Computed values

Task: estimate the r²SCAN result for monoclinic TbNi2B2 in #15.
Answer: bulk modulus K 174 GPa

Q: What does r²SCAN give for La2NiPt6Ge in C2/m?
A: The density of states at the Fermi energy is 0.40 per eV per atom.

Q: What does r2SCAN shifted to the HSE06 gap give for Ba3SrPu2O9 in C2/m?
A: The refractive index extrapolated to infinite wavelength is 2.04, the electronic contribution to the dielectric constant is 4.16, the n at 589 nm is 2.10, the long-wavelength refractive-index anisotropy is 0.011, the refractive-index anisotropy at 589 nm is 0.018 and the energy at which direct absorption first reaches 1 per micrometre is 2.86 eV.

Task: estimate the r2SCAN+U+rVV10 result for Co2PdBr6 in C2/c.
Answer: ΔE$_f$ -0.49 eV per atom

Q: What does r2SCAN+rVV10 give for Rb$_2$MgPa$_2$Te$_6$ (rubidium magnesium protactinium telluride) in C2/m, monoclinic?
A: The conduction-band density-of-states effective mass is 5.5 m0, the effective conduction band density of states (300 K) is 3.2e+20 per cm³, the splitting between the lowest CB and the next like-spin CB is 0.02 eV, the valence-band density-of-states effective mass is 28 m0, the effective density of states in the valence band at 300 K is 3.8e+21 per cm³ and the energy offset ΔE to the next same-spin valence band is 1.08 eV.

Task: estimate the r²SCAN result for sodium dichromate in P$\bar{1}$, triclinic.
Answer: mean net atomic charge of Na from Bader analysis 0.91 e, mean net atomic charge of Cr from Bader analysis 2.19 e and mean net atomic charge of O from Bader analysis -0.89 e

Q: What does r²SCAN give for Ca$_2$Rh$_5$InSi$_2$ (calcium rhodium indium silicide) in P4/mbm, tetragonal?
A: The unscreened plasma frequency is 3.05 eV, the v$_F$,rms is 3.81 ×10⁵ m/s, the ρ$_{0λ}$ product is 23.2 ×10⁻¹⁶ Ω m², the ħω_p,min is 2.23 eV, the maximum Drude plasma frequency is 4.23 eV and the product of resistivity and electron mean free path along the most favourable axis is 11.5 ×10⁻¹⁶ Ω m².

Q: What does r²SCAN give for intermetallic MgHfNiPt in F$\bar{4}$3m, cubic?
A: The net magnetization is 0.00 Bohr magnetons per atom.

Q: What does r²SCAN give for intermetallic Sr$_2$YZn$_6$ in P6/mmm, hexagonal?
A: The real part of the relative permittivity at 633 nm is -11 and the imaginary part of the dielectric constant at a wavelength of 633 nm is 7.8.

Task: estimate the r²SCAN result for CrB-type YbSi.
Answer: ⟨ε$_2$^inter⟩ (800–2500 nm) 23

Q: What does r²SCAN give for Li$_6$Gd$_2$UN$_6$ (lithium gadolinium uranium nitride) in P$\bar{3}$1m, trigonal?
A: The V$_{zz}$ at the Li nucleus is -0.118 ×10²¹ V/m², the EFG asymmetry (Li) is 0.89, the Li quadrupolar coupling magnitude is 0.114 MHz, the maximum lithium nuclear quadrupole resonance (NQR) frequency is 0.064 MHz, the V$_{zz}$ at the Gd nucleus is 13.2 ×10²¹ V/m² and the EFG asymmetry (Gd) is 0.00.

Task: estimate the r²SCAN result for intermetallic La$_2$Ag$_4$Al$_5$ in Fmmm, orthorhombic.
Answer: maximum ρλ over the transport axes 39.6 ×10⁻¹⁶ Ω m²

Q: What does r²SCAN give for BaZn2Al2 in I4/mmm?
A: The interband part of Im ε(ω) at a photon energy of 3 eV is 16 and the interband part of Im ε(ω) at a photon energy of 5 eV is 4.1.

Task: estimate the r²SCAN result for intermetallic Sc$_4$Rh$_2$PdSn in R$\bar{3}$m, rhombohedral.
Answer: maximum ρλ over the transport axes 20.3 ×10⁻¹⁶ Ω m²

Q: What does HSE give for C3 Ga1 N1 Si3 in Pm, monoclinic?
A: The calculated lowest direct bandgap is 4.21 eV and the calculated band gap in the presence of spin-orbit coupling is 3.60 eV.

Task: estimate the r2SCAN shifted to the HSE06 gap result for RbCd$_2$F$_5$ (rubidium cadmium fluoride) in Immm, orthorhombic.
Answer: n (E ∥ a, λ = 589 nm) 1.55, RI at 589 nm (along b) 1.56 and refractive index at 589 nm for light polarized along c 1.56

Q: What does r²SCAN give for intermetallic Ho$_5$Pt$_4$ in Pnma, orthorhombic?
A: The Ho 5d contribution to N(E$_F$) in states per eV per Ho atom is 0.77 and the Pt 5d contribution to N(E$_F$) in states per eV per Pt atom is 0.13.

Task: estimate the r²SCAN result for intermetallic La$_2$Au$_3$InAl$_4$ in P$\bar{4}$m2, tetragonal.
Answer: shear modulus μ 47.0 GPa, Young's modulus E 121 GPa, Poisson's ratio 0.29, mass density 8.50 g/cm³, bulk modulus under hydrostatic loading 95.4 GPa and A^U 0.31

Task: estimate the r2SCAN+rVV10 result for EuGdAgTe$_3$ (europium gadolinium silver telluride) in P2$_1$/m, monoclinic.
Answer: density of states at the Fermi energy 0.15 per eV per atom

Q: What does r²SCAN give for Rb$_3$Pr$_2$SmO$_6$ (rubidium praseodymium samarium oxide) in C2/m, monoclinic?
A: The m$_h$* (11° from a) is 2.6 m0, the hole effective mass along the b axis is 3.3 m0 and the m$_h$ at 11° to the (001) plane normal is 5.7 m0.

Q: What does r²SCAN give for intermetallic MnPt$_{14}$Cu in P4/mmm, tetragonal?
A: The Mn-projected spin moment magnitude from a calculation with spin-orbit coupling is 4.02 μ_B.

Task: estimate the HSE result for Sr$_5$W$_2$N$_7$ (strontium tungsten nitride) in P$\bar{1}$, triclinic.
Answer: calculated lowest direct bandgap 2.17 eV, calculated band gap in the presence of spin-orbit coupling 2.14 eV and calculated lowest direct bandgap including spin-orbit interaction 2.16 eV

Task: estimate the r²SCAN result for VCo2Pt in P4/mmm.
Answer: V-projected spin moment magnitude from a calculation with spin-orbit coupling 1.55 μ_B, Co-projected spin moment magnitude from a calculation with spin-orbit coupling 1.43 μ_B and net spin moment μ$_S$ from a spin-orbit calculation 0.90 μB per formula unit

Task: estimate the r2SCAN+rVV10 result for Tm(NO3)3 in P21/c.
Answer: valence-band hole effective mass at an angle of 3° to c 5.9 m0, hole effective mass along the b axis 12 m0 and hole eff. mass (3° from bc-plane normal) 23 m0